Formula & Symmetry & System & Theory & Remark & Result \\
\hline
amorphous SiO$_2$ bearing 4.1 OH groups per square nanometer & - & surface O atom (bonded to Si, and to W of the adsorbate; accepting an H bond from O; 0.6 Å below the adsorbate-free surface's top heavy atom) beside the adsorbed product of the step O-H* + O-W(NtBu)2(NMe2)* → (O)2W(NtBu)2* + HNMe2 (earlier: W(NtBu)2(NMe2)2 binds at O-H and loses NMe2 as HNMe2), adsorbate coverage of 0.69 per nm² & r2SCAN on r2SCAN+rVV10 geometries & one small patch, and a learned potential made the glass; the surface is metastable, as it has a lower form; the product may have lower forms & Bader atomic charge q(O) in the electronic ground state -1.45 e; Bader atomic charge q(O) in the core-hole final state, hole charge counted -0.84 e \\
clean RuAl(110) surface & - & O atom (in C4O4W; bonded to C; one of 2 alike) of reacted W(CO)6 (split into C4O4W (on Al and Ru) and 2 × CO (on Ru)), adsorbate coverage of 1.00 per nm² & r2SCAN on r2SCAN+rVV10 geometries & other products may be lower & Bader atomic charge q(O) in the electronic ground state -1.12 e; range (max − min) of O 1s shifts over like atoms in the initial-state approximation 0.07 eV \\
hydroxylated α-Al$_2$O$_3$(0001) (15.3 bridging OH/nm²) & - & surface O atom (bonded to H and 2 Al, and to Al of the adsorbate; donating 2 H bonds to O; level with the adsorbate-free surface's top heavy atom; one of 2 alike) beside the adsorbed product of the step O-AlMe(OiPr)* + H2O → O-Al(OH)(OiPr)* + CH4 (earlier: AlMe2(OiPr) monomer binds at O-H and loses Me as CH4), adsorbate coverage of 0.73 per nm² & r2SCAN on r2SCAN+rVV10 geometries & the product may have lower forms & Bader atomic charge q(O) in the electronic ground state -1.53 e; Bader atomic charge q(O) in the core-hole final state, hole charge counted -1.10 e; range (max − min) of O 1s shifts over like atoms in the initial-state approximation 0.33 eV \\
gaseous trimethoxy(phenyl)silane (SiPh(OMe)3) & - & O atom (bonded to C and Si; one of 3 alike), free molecule & r2SCAN on r2SCAN+rVV10 geometries & - & Bader atomic charge q(O) in the electronic ground state -1.39 e; Bader atomic charge q(O) in the core-hole final state, hole charge counted -0.77 e; range (max − min) of O 1s shifts over like atoms in the initial-state approximation 0.08 eV \\
pristine monoclinic HfO$_2$(001) & - & O atom (in OH; bonded to H, and to 2 Hf of the surface) of reacted acetic acid (split into C2H3O (on Hf and O) and OH (on Hf)), adsorbate coverage of 0.95 per nm² & r2SCAN on r2SCAN+rVV10 geometries & the surface is metastable, as it has a lower form; other products may be lower & Bader atomic charge q(O) in the electronic ground state -1.27 e; Bader atomic charge q(O) in the core-hole final state, hole charge counted -0.80 e; ΔN$_{Bader}$ of the adsorbate (core-hole state minus ground state, overestimates charge transfer) 0.29 \\
bare Si(100), with buckled dimers (p(2×2)) & - & O atom (bonded to C, and to Si of the surface; O-C 1.20 Å, O-surface Si 1.95 Å) of intact adsorbed Mo(CO)6, coverage 0.85 per nm² & r2SCAN on r2SCAN+rVV10 geometries & at best metastable, as a reacted form is lower & Bader atomic charge q(O) in the electronic ground state -1.34 e \\
hydroxylated monoclinic ZrO2(-111), with 4.5 bridging OH per nm² & - & surface O atom (bonded to Zr, and to Zr of the adsorbate; 0.4 Å above the adsorbate-free surface's top heavy atom) beside the adsorbed product of the step O-Zr(C5H5)(NMe2)2* + O3 → O-Zr(NMe2)2(C5H5O3)* (earlier: ZrCp(NMe2)3 binds at O-H and loses NMe2 as HNMe2), coverage 0.75 per nm² & r2SCAN on r2SCAN+rVV10 geometries & the product may have lower forms & Bader atomic charge q(O) in the electronic ground state -1.21 e; Bader atomic charge q(O) in the core-hole final state, hole charge counted -0.76 e \\
β-Si$_3$N$_4$ (0001) facet functionalized with NH$_2$ at 6.0/nm² and NH at 6.0/nm² & - & O atom (in C4H10AlO; bonded to C and Al; accepting 3 H bonds from N) of the adsorbed product of the step N-H* + AlMe2(OiPr) → N-AlMe(OiPr)* + CH4, adsorbate coverage of 0.67 per nm² & r2SCAN on r2SCAN+rVV10 geometries & the product may have lower forms & Bader atomic charge q(O) in the electronic ground state -1.35 e; Bader atomic charge q(O) in the core-hole final state, hole charge counted -0.78 e; ΔN$_{Bader}$ of the adsorbate (core-hole state minus ground state, overestimates charge transfer) 0.16 \\
Ru(0001)-p(2×2)-O (θ = 1/4, hcp sites) & - & surface O atom (bonded to 3 Ru, and to Mo of the adsorbate; 0.2 Å above the adsorbate-free surface's top heavy atom) beside reacted Mo(C6H6)2 (split into C6H6Mo (on O and Ru) and C6H6 (with no bond to the surface)), adsorbate coverage of 0.99 per nm² & r2SCAN on r2SCAN+rVV10 geometries & other products may be lower & Bader atomic charge q(O) in the electronic ground state -0.99 e; Bader atomic charge q(O) in the core-hole final state, hole charge counted -0.72 e \\
4H-silicon carbide & - & N–O complex (N$_{\mathrm{i}}$–O$_{\mathrm{i}}$), 4H polytype, charge +1, on the C site with 4 Si at 1.89 Å, atom: O with 1 C at 1.46 Å and 2 Si at 1.68 to 1.73 Å, part of the defect & DFT (r2SCAN) & - & ground-state q$_{Bader}$(O) -1.49 e \\
wurtzite ZnO & P63mc & K on Zn's site, charge -1 & DFT (r2SCAN) & - & O Bader charge (mean of 3 atoms, 2.4 Å from defect centre) -1.28 e; Bader effective charge of an individual O atom at a distance of 2.5 Å from the defect center -1.29 e; Bader effective charge of an individual Zn atom at a distance of 3.2 Å from the defect center 1.26 e; Zn Bader charge (mean of 9 atoms, 3.3 Å from defect centre) 1.26 e; Bader effective charge of an individual O atom at a distance of 3.3 Å from the defect center -1.28 e; O Bader charge (mean of 3 atoms, 5.0 Å from defect centre) -1.28 e \\
amorphous InGaZnO4 with 6.9 OH per nm² & - & surface O atom (bonded to H and Ga, and to In of the adsorbate; 0.4 Å below the adsorbate-free surface's top heavy atom) beside intact adsorbed InCp, coverage 0.86 per nm² & r2SCAN on r2SCAN+rVV10 geometries & one small patch, and a learned potential made the glass; the surface is metastable, as it has a lower form; partly dissociated, with a bond stretched by over 18% & Bader atomic charge q(O) in the electronic ground state -1.31 e; Bader atomic charge q(O) in the core-hole final state, hole charge counted -0.83 e \\
bixbyite indium(III) oxide & Ia$\bar{3}$ & Al–C complex (Al$_{\mathrm{In}}$–C$_{\mathrm{O}}$), defect charge +2, In site with CN = 6, host d(In–O) = 2.13–2.23 Å & DFT (r2SCAN) & - & O Bader charge (mean of 2 atoms, 2.1 Å from defect centre) -1.45 e; Bader effective charge of an individual O atom at a distance of 2.2 Å from the defect center -1.29 e; Bader effective charge of an individual O atom at a distance of 2.3 Å from the defect center -1.29 e; Bader effective charge of an individual O atom at a distance of 2.8 Å from the defect center -1.42 e; Bader effective charge of an individual In atom at a distance of 3.0 Å from the defect center 1.57 e; Bader effective charge of an individual In atom at a distance of 3.1 Å from the defect center 1.74 e \\
gaseous isopropoxodimethylindium (InMe2(OiPr)) & - & O atom (bonded to C and In), free molecule & r2SCAN on r2SCAN+rVV10 geometries & - & Bader atomic charge q(O) in the electronic ground state -1.19 e; Bader atomic charge q(O) in the core-hole final state, hole charge counted -0.70 e \\
bare AlN(10-10) & - & O atom (bonded to H and C, and to Al of the surface) of intact adsorbed MeOH, coverage 1.08 per nm² & r2SCAN on r2SCAN+rVV10 geometries & at best metastable, as a reacted form is lower & Bader atomic charge q(O) in the electronic ground state -1.31 e; Bader atomic charge q(O) in the core-hole final state, hole charge counted -0.85 e; ΔN$_{Bader}$ of the adsorbate (core-hole state minus ground state, overestimates charge transfer) 0.20 \\
monoclinic ordered Hf$_{0.5}$Zr$_{0.5}$O$_2$ & Pc & Y-for-Zr substitution (Y$_{\mathrm{Zr}}$), polar o-phase, (001) planes stacked Hf/Zr/Hf/Zr, q = -1 & DFT (r2SCAN) & - & O Bader charge (mean of 2 atoms, 2.2 Å from defect centre) -1.35 e; O Bader charge (mean of 4 atoms, 2.3 Å from defect centre) -1.34 e; Bader effective charge of an individual O atom at a distance of 2.4 Å from the defect center -1.34 e; Bader effective charge of an individual O atom at a distance of 3.1 Å from the defect center -1.33 e; Bader effective charge of an individual Hf atom at a distance of 3.4 Å from the defect center 2.65 e; Hf Bader charge (mean of 3 atoms, 3.5 Å from defect centre) 2.65 e \\
amorphous Al2O3 between Mo(110) electrodes with 6.2 more O per nm² & - & O atom (bonded to 2 Al at 1.73 to 1.84 Å and 1 Mg at 1.93 Å; bonded to the added Mg; 3.8 Å into the amorphous Al2O3 from the electrode's outer plane) at Mg on Al's site (2.5 Å into the amorphous Al2O3 from the electrode's outer plane) in a stack & DFT (r2SCAN) & one small model of the interface; the stack has a lower, rebuilt form & net atomic charge of O from Bader analysis of the ground state -1.70 e; screening charge (electrons gained) on the core-hole atom in bands within roughly 1 eV of E$_F$ 0.00 \\
bare W(110) & - & O atom (in C5MoO5; bonded to C; one of 3 alike) of reacted Mo(CO)6 (split into C5MoO5 (on W) and CO (on W)), coverage 0.88 per nm² & r2SCAN on r2SCAN+rVV10 geometries & other products may be lower & Bader atomic charge q(O) in the electronic ground state -1.15 e; Bader atomic charge q(O) in the core-hole final state, hole charge counted -0.73 e; ΔN$_{Bader}$ of the adsorbate (core-hole state minus ground state, overestimates charge transfer) 0.91; range (max − min) of O 1s shifts over like atoms in the initial-state approximation 0.32 eV \\
clean TiN(100) surface & - & O atom (bonded to H and C, and to Ti of the surface; donating an H bond to N) of intact adsorbed BuOH, adsorbate coverage of 0.86 per nm² & r2SCAN on r2SCAN+rVV10 geometries & the hole is probably overscreened in this small cell & Bader atomic charge q(O) in the core-hole final state, hole charge counted -0.90 e; ΔN$_{Bader}$ of the adsorbate (core-hole state minus ground state, overestimates charge transfer) 0.61 \\
hexagonal lanthana & P$\bar{3}$m1 & N-for-O substitution (N$_{\mathrm{O}}$), charge -1, on the O site with 4 La at 2.37 to 2.45 Å, atom: O with 6 La at 2.65 to 2.81 Å and 1 N at 3.24 Å, 3.2 Å from the defect & DFT (r2SCAN) & - & ground-state q$_{Bader}$(O) -1.44 e; change in O Bader charge relative to the perfect crystal 0.00 e \\
monoclinic HfO$_2$(001) film with Ti$_3$AlC(001) top and bottom electrodes & - & O atom (bonded to 4 Hf at 2.06 to 2.33 Å; 3.9 Å into the monoclinic HfO2(001) from the electrode's outer plane) in a stack & DFT (r2SCAN) & one small model of the interface; the stack's own moments are left out & net atomic charge of O from Bader analysis of the ground state -1.39 e; screening charge (electrons gained) on the core-hole atom in bands within roughly 1 eV of E$_F$ 0.00 \\
beta-gallium(III) oxide & - & Ge–vacancy complex (Ge$_{\mathrm{Ga}}$–v$_{\mathrm{Ga}}$), defect charge -2, Ga site with CN = 4, host d(Ga–O) = 1.84–1.87 Å & DFT (r2SCAN) & - & O Bader charge (mean of 6 atoms, 1.9 Å from defect centre) -1.29 e; Ga Bader charge (mean of 3 atoms, 2.8 Å from defect centre) 1.97 e; Bader effective charge of an individual Ga atom at a distance of 2.9 Å from the defect center 1.97 e; Ga Bader charge (mean of 3 atoms, 3.4 Å from defect centre) 1.91 e; O Bader charge (mean of 2 atoms, 3.8 Å from defect centre) -1.27 e; Ga Bader charge (mean of 2 atoms, 5.0 Å from defect centre) 1.98 e \\
germanium & - & As–O complex (As$_{\mathrm{Ge}}$–O$_{\mathrm{i}}$), at the measured lattice, charge +1, atom: O with 2 Ge at 1.78 to 1.80 Å, part of the defect & DFT (r2SCAN) & - & ground-state q$_{Bader}$(O) -1.21 e \\
cubic yttria & - & Si–O complex (Si$_{\mathrm{Y}}$–O$_{\mathrm{i}}$), defect charge +1, Y site with CN = 6, host d(Y–O) = 2.25–2.33 Å & DFT (r2SCAN) & - & Bader effective charge of an individual O atom at a distance of 4.0 Å from the defect center -1.46 e; Bader effective charge of an individual Y atom at a distance of 4.6 Å from the defect center 2.20 e \\